Calculated properties

When trigonal NbWMo (P3m1, trigonal) (at 16 GPa) is calculated with RPA@r²SCAN, the H − H(C2/m) is -10.34 meV atom⁻¹.